First-principles data

DD-PBE0 on HSE06 geometries run on diamond cubic silicon in Fd-3m, #227, Au_Si-F_i pair, charge -1, spin 1/2, about Cs symmetry, nucleus: Si with 3 Si at 2.31 to 2.33 Å and 1 Au at 2.34 Å, 4.03 Å from the atom with the most spin, mean of 2 alike (remark: sensitive to the k-mesh; the isotropic part lacks core polarization) finished: ²⁹Si isotropic hyperfine coupling constant = -4.71 MHz, silicon-29 dipolar hyperfine coupling constant (A∥ − A_iso)/2 = -5.75 MHz
HSE06 on r2SCAN geometries run on In-Ga-Zn oxide (amorphous, 2:2:1 metal atomic ratio), Ga atom (bonded to 4 O and 1 H; to 4 O without the defect; 1.69 Å from the defect) at interstitial H (charge -1; as H on metal; nearest metals Zn at 1.7 Å, Ga at 1.7 Å, Ga at 3.1 Å, Ga at 3.4 Å and Zn at 3.5 Å) (remark: such values missed their lab check; a learned potential made the glass; usually not the lowest form at this charge) finished: ⁷¹Ga quadrupole coupling C_Q (eQV_zz/h) = -11.8 MHz
PBEsol + defect scattering theory run on hexagonal ruthenium (Ru) in P63/mmc, #194, off-center O_Ru (remark: another form has nearly the same energy) finished: Tr(Δρ0)/(3c) (c → 0) = 7.67 μΩ cm per at.%
r2SCAN+rVV10 run on pristine Pt(111), reaction Ru(tmm)(CO)3 → Ru(tmm)(CO)2* + CO* (Ru(tmm)(CO)3 = tricarbonyl(trimethylenemethane)ruthenium) at a full inhibitor layer of trimethoxy(propyl)silane (bound by Si(nPr)(OMe)3 → SiC6H15O3* + ½ H2; 1.8 per nm²), less one molecule per cell,, 1.67 nm² supercell finished: dTS(Ru–C), reacting atoms = 2.71 Å, dTS(Ru–Pt), reacting atoms = 2.60 Å, dTS(C–Pt), reacting atoms = 1.86 Å
r2SCAN+rVV10 run on HfCl4 adsorbed on the fluorinated α-Al2O3(0001) surface with a bridging F density of 15.3 nm⁻², non-dissociative adsorption, θ = 0.73 nm⁻² (remark: not checked against measurements) finished: adsorption energy (negative if bound) = -0.36 eV
ωB97M-V//ωB97X-D3(BJ) run on gas-phase proton-transfer reaction MoBr4 + HI → MoBr3I + HBr (remark: this method missed its lab check on activation energies) finished: activation enthalpy at 298 K relative to the separated reactants on the triplet surface = 55.1 kJ/mol
optB88-vdW//rev-vdW-DF2 run on AlH(CH3)2Cl adsorbed on Al/Ni-terminated NiAl(110) (remark: the same calculation in rev-vdW-DF2 missed its lab check; some starts fell apart, so it may be short-lived) finished: formation energy (reference phases: Al(s), CH4(g), HCl(g), H2(g)) = -0.99 eV
r2SCAN meta-GGA run on wurtzite AlN doped with Hf (6.25% of cation sites), charge-compensated by cation vacancies (2.08% of cation sites), (0001) monodomain film, in-plane biaxial strain +3%, a single quasi-random Al44Hf3N48 configuration (remark: not checked against measurements) finished: elastic constant C11 = 322 GPa, elastic constant C12 = 99 GPa, elastic constant C13 = 105 GPa, elastic constant C33 = 237 GPa, elastic constant C44 = 123 GPa
a collision-limit estimate on ωB97M-V//PBE0-D3(BJ) run on gas-phase reaction GeMe3(NEt2) → GeMe3 + NEt2 (remark: not checked against measurements) finished: upper bound on log10(k∞/s⁻¹) at 200 °C = -14.4, upper bound on log10(k∞/s⁻¹) at 300 °C = -8.5, upper bound on log10(k∞/s⁻¹) at 400 °C = -4.3
harmonic transition-state theory on RPBE//rev-vdW-DF2 run on the reaction TiI2* → TiI* + I* on Si-terminated C49-TiSi2(021) (axes a < c < b) finished: log10 of the forward rate constant in s⁻¹ at 200 °C = 7.5, log10 of the forward rate constant in s⁻¹ at 300 °C = 8.4, log10 of the forward rate constant in s⁻¹ at 400 °C = 9.0, log10 of the site-normalized backward rate constant in s⁻¹ at unit coverages, 300 °C = 6.8
transition-state theory on optB88-vdW//r2SCAN+rVV10 run on clean TiN(100), reaction aniline → C6H6N* + H* (by C-H scission, with the H going to the surface's N), 1.16 nm² supercell, gas pressure 10 Pa (remark: r2SCAN+rVV10 missed its lab check on sticking probabilities; with estimated vibrations) finished: log10 of the rate constant from the adsorbed state in s⁻¹ at 250 °C = -0.8
DFT (PBEsol) run on FeB-type YNi, r2SCAN-optimized geometry with lattice parameters b < c < a finished: vF (Fermi-surface average) = 3.68 ×10⁵ m/s
ωB97X-D3(BJ) run on gaseous YH2(NH2), name: amidodihydridoyttrium finished: zero-point energy = 0.897 eV, minimum harmonic frequency ω_min = 144 1/cm, harmonic wavenumber of the highest-frequency mode = 3616 1/cm
ωB97M-V//r2SCAN+rVV10 run on a-HfO2 (6.7 OH/nm²), reaction [C6H13S]* + HfCl4 → Cl* + [C6H13S]HfCl3 at a full inhibitor layer of hexanethiol (bound by HexSH + OH* → C6H13S* + H2O; 4.2 per nm²), 1.19 nm² supercell (remark: not checked against measurements; one patch of a glass that a learned potential made; other bonds change too; the separated products may be too high) finished: ΔE, separated reactants → separated products = 0.53 eV
ωB97M-V/C-PCM//B3LYP-D4 run on aqueous cleavage of the Si-H bond of Si(SiH3)(CH3)(OH)-H (a cluster model of silicon with carbon) by F⁻, 3 additional explicit water molecules, 1 M etchant, associative mechanism (remark: this method missed its lab check) finished: Gibbs free energy of activation ΔG‡ at 25 °C for the greatest climb from the reactants or any previously reached minimum = 74.1 kJ/mol, log₁₀(k_TST/s⁻¹) per bond (25 °C, [etchant] = 1 M) = -0.2
r2SCAN+rVV10 run on tetragonal (P4mm) PbTiO3(001) sandwiched between short-circuited Cr(001) electrodes, 17 cation planes thick, ending in TiO2, bcc Cr strained to fit the film, abrupt single-domain model, planes counted from the interface that the polarization points away from (remark: not checked against measurements) finished: PDOS of cation plane 13 at the Fermi level = 0.38 per eV per cation, PDOS of cation plane 14 at the Fermi level = 0.0076 per eV per cation, PDOS of cation plane 15 at the Fermi level = 0.55 per eV per cation, PDOS of cation plane 16 at the Fermi level = 0.073 per eV per cation, PDOS of cation plane 17 at the Fermi level = 0.39 per eV per cation
HSE06 hybrid DFT run on V_O defect in amorphous InGaZnO4 with a low density of 4.75 g/cm³, N = 168 atoms, sample 7 (remark: a learned potential made the glass; not checked against measurements; the RPA puts such levels lower in energy) finished: energy of the conduction band minimum relative to the (+2/0) transition level, between each charge state's most favourable site = 0.24 eV
DFT (PBEsol) run on Lu-substituted wurtzite Ga0.75Sc0.25N (2.08% cation-site substitution), cell relaxed to zero stress, single Ga35Sc12LuN48 SQS, all units switched together via the layered hexagonal phase (remark: the same calculation in r2SCAN+rVV10 missed its lab check; real films switch at far lower fields) finished: intrinsic Ec from the steepest slope of the path (forward) = 22.7 MV/cm, Ec (intrinsic, max. path slope, backward) = 22.6 MV/cm
ωB97M-V//ωB97X-D3(BJ) run on vapor-phase elimination of atomic Br from CrO2Br2 to give CrO2Br (remark: not checked against measurements; unsure, as CCSD(T) disagrees; the double hybrid and the other functionals disagree) finished: bond strength (BDE, 0 K) = 2.09 eV
transition-state theory on RPBE//r2SCAN+rVV10 run on Si0.5Ge0.5(100)-(2×1):H (one H per dimer atom), etch step (*Si)2Ge(OH)2 + H2O(g) + H2O(g) → (*Si)Ge(OH)3 + *SiH + H2O(g) (H2O breaking the Ge-Si back bond, with a second H2O as the proton's relay; once the site has reacted with 1 H2O), Ge site with initial bond lengths Ge-O 1.79, 1.81 Å and Ge-Si 2.40, 2.41 Å, breaking the 2.40 Å bond, 1.22 nm² cell (remark: r2SCAN+rVV10 missed its lab check on barriers; one random arrangement of the alloy) finished: log10 of the rate constant in s⁻¹ for reaction from the adsorbed state at 25 °C = -27.9, log10 of the rate constant in s⁻¹ for reaction from the adsorbed state at 250 °C = -11.0
r2SCAN meta-GGA run on rutile germanium dioxide in P42/mnm, #136, Va_Ge-Va_O pair, charge -2, atom: Ge with 6 O at 1.76 to 1.99 Å, 2.7 Å from the defect finished: Ge Bader charge q (ground state) = 2.59 e, Bader charge difference Δq of Ge (defective minus pristine crystal) = 0.01 e
HSE06 hybrid DFT run on zinc blende gallium phosphide in F-43m, #216, Al_i center, atoms exchanged with reservoirs of the pure elements (remark: a lower state may be missing; the guest may have taken a host atom's site; not checked against measurements) finished: formation energy with the Fermi level at midgap = 3.04 eV, most stable charge state with the Fermi level at midgap = 1 e, E_form at the VBM (q = +1) = 1.92 eV
TASK on r2SCAN geometries run on InAs (space group F-43m) doped with Ge to 1.1×10²¹ cm⁻³ (6.25% substitution of In), without spin-orbit coupling, r2SCAN+rVV10 cell size and shape kept as before doping, periodically spaced neutral dopants (remark: not checked against measurements; the sampled k-points may miss some valleys) finished: Fermi level referenced to the CBM in the charged, jellium-compensated undoped cell with as many conduction electrons = 1.399 eV
r2SCAN on HSE06 geometries run on wurtzite GaN in P63mc, interstitial Fe, charge +1, spin 3/2, about C3v symmetry, nucleus: Ga with 4 N at 1.86 to 2.09 Å and 1 Fe at 2.29 Å, 2.29 Å from the atom with the most spin, mean of 3 alike finished: nuclear quadrupole coupling constant (NQCC) of gallium-69 = -49.6 MHz, integrated spin magnetization in the atom's Voronoi volume = -0.009 electrons
r2SCAN meta-GGA run on amorphous ternary oxide containing indium and zinc in a mole ratio of 1 to 2, O atom (bonded to 1 In and 3 Zn; 3.93 Å from the defect) at an O vacancy (charge +2; the missing O was bonded to 3 In and 2 Zn; nearest metals Zn at 2.2 Å, In at 2.4 Å, In at 2.4 Å, Zn at 2.4 Å and In at 2.6 Å) (remark: not checked against measurements; a learned potential made the glass; without the cell's charged background, about 0.2 eV higher per unit of positive charge; with the core hole its sign may differ) finished: O 1s binding energy shift without final-state effects, relative to the O average in the defect-free film = 0.39 eV, O 1s BE shift (initial state only, same atom, defective minus pristine) = 0.20 eV
optB88-vdW//rev-vdW-DF2 run on atomic Cu adsorbed on Al-terminated θ-CuAl2(001) precovered with 21.9 Cu per nm², surface cell area 1.46 nm² (remark: the same calculation in rev-vdW-DF2 missed its lab check on clean surfaces; the surface itself rearranges; the layer rearranges into a lower form than its reference; the layer has a lower arrangement that the search missed; the layer is metastable) finished: ΔE_form vs. Cu(s) = 0.52 eV, E_ads − E_ads(clean surface), positive if weaker = 0.16 eV
HSE06 hybrid DFT run on interstitial N2 molecule in a-GaZnO with Ga:Zn = 1:1, at a site next to a void, relaxing in charge state 0 to molecular N2 with one N not bonded to any metal and the other bonded to Zn at 2.29 Å, Fermi level at the CBM, relative to N2 gas (remark: a learned potential made the glass; not checked against measurements; without dispersion; one site in one model) finished: formation energy in charge state 0 = 1.76 eV
DFT (PBEsol) run on H2S/zb-ZnS(110) (one molecule per top-layer Zn, 1/3 dissociated into SH and H), band of the bend of SH bonded to three Zn (mixed with the rock of SH2 bonded to Zn; bend of SH bonded to Zn; 5 modes per cell), cell area 1.2 nm² finished: intensity-weighted harmonic frequency ΣI_iω_i/ΣI_i = 583 1/cm
r2SCAN+rVV10 run on Ag_W defect in a free-standing 2H-WS2 monolayer (remark: a lower bound, as the guest's own compounds aren't counted; not checked against measurements) finished: formation energy of the neutral defect under W-rich conditions, with μ_Ag referenced to fcc Ag = 6.57 eV, formation energy of the neutral defect under S-rich conditions, with μ_Ag referenced to fcc Ag = 4.02 eV
r2SCAN on PBEsol geometries run on cubic copper (Cu) in Fm-3m, #225, O interstitial at the (1/2)⟨110⟩ dislocation of 60° character, b = 1/2⟨110⟩, line direction ⟨110⟩, slip plane (111), defect spacing of 7.6 Å along the line (remark: this method missed its lab check) finished: defect–dislocation interaction energy, with attraction counted as positive = 0.62 eV
DFT-LDA run on Sc-substituted wurtzite AlN (33.3% cation-site substitution), σ = 0, single SQS configuration, Al32Sc16N48 finished: cell length a = 3.246 Å, c-axis length = 4.920 Å
HSE06 hybrid DFT run on V_O near the a-HfO2/a-In3GaZn2O8 interface, 4-coordinated site (all Hf) in a-HfO2, 3.3 Å away from interface 1, EF at the top of the a-In3GaZn2O8 valence band, μ set by molecular O2 (remark: one site in one model; a nearby site is lower; a lower state of another sort isn't counted; includes a wider rearrangement of the stack; not converged with the cell's size; a lower structure may be missing; not checked against measurements) finished: defect formation energy in charge state +2 = -1.25 eV